Computed values

With PBEsol, we obtain for the band of the antisymmetric deformation of CH3 bonded to two Si (mixed with the antisymmetric deformation of CH3 bonded to N; the higher in wavenumber of 2 such; one mode per cell) at the reacting site after the step SiMe3(NMe2) → SiMe3* + NMe2* on bare (0001)-oriented β-Si<sub>3</sub>N<sub>4</sub> surface (cell covering 1.5 square nanometres) (remark: such values missed their lab check in r2SCAN+rVV10; the product may have lower forms) a harmonic vibrational wavenumber ν̃ of 1391 cm⁻¹.
Calculations on BP (F-43m) at 3.12% S occupancy of the P site (1.3×10²¹ S atoms per cm³) (periodic neutral impurities, r2SCAN lattice of the undoped host, spin-orbit coupling neglected) with TASK on r²SCAN geometries (remark: not checked against measurements) yield a free-electron density normalized to the dopant density (n/N<sub>dop</sub>) of 1.
Calculations on the Mg-S pair (Mg<sub>Hf</sub>–S<sub>O</sub>) in m-hafnium oxide (charge -1, spin 1/2, on the O site with 3 Hf at a mean 2.08 Å, about C1 symmetry, nucleus: Hf with 7 O at 2.05 to 2.27 Å and 1 S at 2.88 Å, 2.88 Å from the atom with the most spin) with PBEsol on HSE06 geometries (remark: this charge is never the stable one; the isotropic part lacks core polarization) yield a ¹⁷⁷Hf isotropic hyperfine parameter a<sub>iso</sub> of -10.2 MHz and a ¹⁷⁷Hf dipolar HFC A<sub>dip</sub> (A∥ = A<sub>iso</sub> + 2A_dip) of 0.21 MHz.
With HSE06 ΔSCF on r²SCAN geometries, we obtain for the As-vacancy pair (As<sub>N</sub>–Va<sub>Ga</sub>) in gallium nitride (charge -3, atom: As with 3 Ga at 2.32 to 2.33 Å and 3 N at 2.88 to 2.92 Å, part of the defect) (remark: such values missed their lab check) an As 3d BE shift referenced to the arsenic-on-gallium defect with charge +2 of -6.84 eV.
With r2SCAN, we obtain for interstitial F in molybdenum phosphide (P-6m2, no. 187) (energetically preferred site, F with 3 Mo and 6 P neighbors) a d<sub>min</sub>(F-Mo) of 2.06 Å, a d<sub>min</sub>(F-P) of 2.56 Å and a d(F–nearest ideal Mo site) of 1.87 Å.
Calculations on the etch step (*Si)2(*SiH)SiH + F2(g) → (*Si)2SiHF + *SiHF (F2 breaking the Si-Si dimer bond; doped with As; As in place of a subsurface Si, two bonds from the site) on silicon (100) surface in the 2×1 reconstruction with one hydrogen atom at each end of every dimer (computational cell spanning 1.18 nm² in the surface plane) with r²SCAN+rVV10 (remark: a state is metallic, and so sensitive to the k-mesh; for very heavy doping, and the dopant's effect is uncertain by about 0.1 eV) yield an outward surface dipole change per cell from before to after the step, with any gas-phase product removed of -0.22 e Å.
With harmonic transition-state theory on rev-vdW-DF2, we obtain for the reaction Rh(EtCp)(cod)* → Rh(cyclo[CCH2CH2CHCHCH2CH2CH])(EtCp)* + H* on Rh(211) precovered with 1.1 (EtCp) per nm² (1.78 nm² cell, cod: 1,5-cyclooctadiene) (remark: this method missed its lab check on clean surfaces' barriers; an adsorbate's ring lies on the surface, and has nearly left its metal; DFT didn't follow the whole path; may be too fast, as any rise to the separated fragments isn't counted) a log10 k<sub>fwd</sub> (s⁻¹) at 200 °C of 9.9, a log10 k<sub>fwd</sub> (s⁻¹) at 300 °C of 10.3 and a log10 k<sub>fwd</sub> (s⁻¹) at 400 °C of 10.6.
With r²SCAN+rVV10, we obtain for a substitutional Sr impurity at the Sb site in stibnite antimony trisulfide (Wyckoff 4c, CN = 6 (S), d<sub>avg</sub> = 2.84 Å) a Sr–S nearest-neighbour bond length for charge +1 of 2.91 Å, a strontium displacement from the lattice site in the +1 charge state of 0.73 Å, a Sr–S nearest-neighbour bond length for charge -1 of 2.98 Å and a strontium displacement from the lattice site in the -1 charge state of 0.51 Å.
Calculations on the gas-phase abstraction Cu(P(CH3)3)Cp + CH3 → Cu(P(CH2)(CH3)2)Cp + CH4 with transition-state theory with Eckart tunneling on r²SCAN-D4//ωB97X-D3(BJ) (remark: not checked against measurements) yield a log10 of the high-pressure-limit rate constant (cm³ molecule⁻¹ s⁻¹) at 100 °C of -17.5, a log10 of the high-pressure-limit rate constant (cm³ molecule⁻¹ s⁻¹) at 200 °C of -16.7, a log10 of the high-pressure-limit rate constant (cm³ molecule⁻¹ s⁻¹) at 300 °C of -16.2 and a log10 of the high-pressure-limit rate constant (cm³ molecule⁻¹ s⁻¹) at 400 °C of -15.7.
With HSE06 ΔSCF on r²SCAN geometries, we obtain for an O atom (neighbours Ga at 1.82 Å (which has 4 O), Ga at 1.85 Å (4 O), In at 2.30 Å (4 O); 3.62 Å from the defect) at an O vacancy (charge 0; the missing O was bonded to 1 In and 3 Ga; nearest metals Ga at 1.4 Å, In at 2.0 Å, Ga at 2.3 Å, Ga at 2.6 Å and Ga at 3.5 Å) in amorphous In-Ga-Zn oxide (In:Ga:Zn = 1:2:1) (remark: not checked against measurements; a learned potential made the glass) an O 1s core-level shift (CLS) from the mean O binding energy in the pristine film of -0.16 eV.
With LAK with a full core hole on r²SCAN geometries, we obtain for an O atom (neighbours Ga at 1.81 Å (which has 4 O), Ga at 1.89 Å (5 O), Ga at 2.19 Å (5 O)) in amorphous Ga<sub>2</sub>O<sub>3</sub> (defect-free quenched configuration #6, spectral broadening 1 eV, measured ZnO peak used as the energy calibration standard) (remark: not checked against measurements; a learned potential made the glass) an oxygen K-edge photoabsorption cross section at peak 1 of 3 of 0.91 Mb, an absolute height of the 2nd of 3 peaks in the oxygen K-edge absorption spectrum of 0.69 Mb and a σ<sub>peak</sub> (O K-edge XAS, peak 3 of 3) of 0.76 Mb.
Calculations on Rh hopping between interstitial positions in hafnium diboride (P6/mmm, no. 191) with RPBE on r²SCAN geometries (remark: not checked against measurements; may not be converged with the cell's size) yield a solution energy at the highest saddle point, relative to bulk Rh of 10.86 eV.